Calculated properties

Formula & Space group & System & Functional & Remark & A$_{iso}$(¹³⁹La) [MHz] & ¹³⁹La dipolar hyperfine term A$_{dip}$ (A∥ = A$_{iso}$ + 2A_dip) [MHz] \\
\hline
hexagonal La2O3 & P-3m1 & Hf on La's site next to Hf on La's site, charge +1, spin 1/2, about C1 symmetry, nucleus: La with 7 O at 2.38 to 3.04 Å, 3.48 Å from the atom with the most spin, mean of 2 alike & PBEsol on HSE06 geometries & this charge is never the stable one; the isotropic part lacks core polarization & 35.8 & 6.20 \\